At the r²SCAN level, monoclinic PtSnO₄ (C2/m) shows an average volume per atom of 14.1 Å³/atom.